Computed values

formula	space group	method	magnetic moment [μB per atom]
IBr	Cmcm	HSE06+D3	0.00
CaCd7Te16	R-3	r2SCAN+rVV10	0.00
Ba4PbBi2	I-42d	DFT (r2SCAN)	0.00
La2O2(O2)	Immm	DFT (r2SCAN)	0.00
Bi2O3F	Pn-3m	r2SCAN+rVV10	0.14
MgNb6O16	P1	DFT-PBEsol	0.00
Bi3InS6	R3m	HSE06+D3	0.00
KCa3GaAl2Ge3O14	P1	r2SCAN+rVV10	0.00